Calculated properties

r2SCAN predicts that P for Si in plane 3 (site 1, with 1 Ge and 3 Si as neighbours) at a contact of amorphous Ti0.33(Si,Ge)0.67 on Si0.5Ge0.5, sample 3 has a dopant-induced volume change ΔV of -3.08 Å3, a residual energy E_res after removing the dopant of 0.00088 eV and an unsigned residual change in volume following dopant removal of 0.13 Å3.

r2SCAN gives B in a void of the film (site 3, with 3 Ti, 3 Ge and 1 Si as neighbours) at a contact of amorphous Ti0.50(Si,Ge)0.50 on Si0.5Ge0.5, sample 3 a dopant-induced volume change ΔV of 5.99 Å3, a residual energy E_res after removing the dopant of -0.00081 eV and an unsigned residual change in volume following dopant removal of 0.75 Å3.

r2SCAN gives As for Si in plane 1 (site 6, with 4 Ti and 3 Si as neighbours) at a contact of amorphous Ti0.50Si0.50 on Si, wide sample 4 a dopant-induced volume change ΔV of 2.62 Å3, a residual energy E_res after removing the dopant of 0.016 eV and an unsigned residual change in volume following dopant removal of 0.88 Å3.

r2SCAN predicts that C substituting for Si in plane 4 (site 2, 4 Si neighbors) at the a-Ti0.50Si0.50/Si interface, sample 26 has a dopant-induced volume change ΔV of -15.7 Å3, a residual energy E_res after removing the dopant of 0.0019 eV and an unsigned residual change in volume following dopant removal of 0.034 Å3.